scalar-relativistic r2SCAN predicts that a pair of neutral Si and Hf atoms in vacuum (lowest state found, a positive value means Hf is the positive end of the dipole) has a μ(R = 0.25 Å) of 1.55 D, a μ(R = 0.3 Å) of 0.33 D, a μ(R = 0.35 Å) of -0.46 D, a μ(R = 0.4 Å) of -1.51 D, a μ(R = 0.45 Å) of 1.05 D and a μ(R = 0.5 Å) of 0.30 D.
HSE06-D3(BJ)//r2SCAN+rVV10 predicts that MoOF4 adsorbed on model native oxide of Mo: a-MoO3, 4.1 OH nm⁻² (1.46 nm² supercell) (remark: not checked against measurements; one patch of a glass that a learned potential made) has an adsorption energy for molecular (undissociated) adsorption, negative if favorable of -0.85 eV.
r2SCAN with a full core hole predicts that an O atom (neighbours In at 2.07 Å (which has 5 O), In at 2.14 Å (6 O), In at 2.17 Å (6 O)) in amorphous InGaZnO4 (defect-free, quenched sample 8, 1 eV broadening, energy scale calibrated to ZnO's measured peak) (remark: such values missed their lab check; a learned potential made the glass) has a leading-edge position of the O K-edge XAS at σ_abs = 0.25 Mb of 531.22 eV, a center of mass of the O K-edge XAS spectrum between 528 and 548 eV of 538.10 eV, an O K-edge NEXAFS peak position (1st of 2) of 532.9 eV and a photon energy of O K-edge absorption peak 2 of 2 of 537.7 eV.
r2SCAN+rVV10 gives wurtzite AlN with Sc on 33.3% of the cation sites (stress-free, one quasi-random Al32Sc16N48 cell) an average Z*_Born(Al) for directions perpendicular to c of 2.63 e, a mean Z*zz of Al (z ∥ c) of 2.77 e, an average Z*_Born(Sc) for directions perpendicular to c of 3.00 e, a mean Z*zz of Sc (z ∥ c) of 3.24 e, an average Z*_Born(N) for directions perpendicular to c of -2.76 e and a mean Z*zz of N (z ∥ c) of -2.92 e.
ωB97M-V//ωB97X-D3(BJ) predicts that the gas-phase dissociative electron attachment e⁻ + ScCl3(C2H4) → ScCl2(C2H4)⁻ + Cl (remark: not checked against measurements) has a 0 K thermochemical limit for the reaction of 2.53 eV.
HSE06 on r2SCAN geometries predicts that an O atom (bonded to 3 In and 1 Zn; 3.43 Å from the defect) at interstitial H (charge -1; as a hydroxyl; nearest metals Ga at 2.4 Å, Zn at 2.5 Å, Ga at 2.8 Å, Ga at 2.9 Å and In at 3.0 Å) in amorphous indium gallium zinc oxide with an atomic ratio of In:Ga:Zn = 4:2:3 (remark: such values missed their lab check; a learned potential made the glass; it may ionize in a larger cell; metals trap two of the electrons, and in HSE06 such forms are almost never as stable as charge +1; includes a lasting rearrangement of the glass) has a ¹⁷O quadrupolar coupling constant C_Q of 2.19 MHz.
harmonic transition-state theory on RPBE//rev-vdW-DF2 gives the reaction AlH(CH3)2Cl* + Rh(CO)2* → Al(CH3)2Cl* + RhH(CO)2* on the Al/Rh-terminated RhAl(110) surface (remark: the saddle has no imaginary mode on a rigid slab; the barrier may be far too high, as the path may not begin at the reactant's lowest pose) a log10 of the reverse reaction rate per site in s⁻¹ at unit coverages and 300 °C of 7.1.
r²SCAN predicts that the Σ9 (114)[1-10] symmetric tilt grain boundary in CsCl-type IrAl has a shortest Al-Al contact of 2.66 Å, a minimum Al-Ir distance of 2.45 Å and a shortest Ir-Ir contact of 2.68 Å.